DFT results

formula  space group  functional  minimum site-exchange energy of two unlike atoms [eV]
orthorhombic Fe3Ir5  Cmmm  DFT (r2SCAN)  -0.13